DFT results

We ran r²SCAN on trigonal C7Sn (space group No. 156) and found that its average DOS within approximately ±0.2 eV of the Fermi level is 0.124 states/eV per atom.
We ran PBE+D3(BJ) on monoclinic ordered W0.75Mo0.25S1.5Te0.5 (space group No. 6) (+1.5% (001) biaxial strain) and found that its volume per atom is 19.7 Å^3/atom.
We ran GGA-PBE on CdZnTe2 (space group P-4m2) (-1.5% uniaxial strain along [100]) and found that its volume per atom is 33.0 Å^3/atom.
We ran WC on tetragonal ordered Zr0.25Hf0.75O2 (space group No. 122) (remark: doubtful: it includes the strain energy of another functional's geometry) and found that its total energy with respect to the P-4m2-ordered phase is 0.297 meV per atom.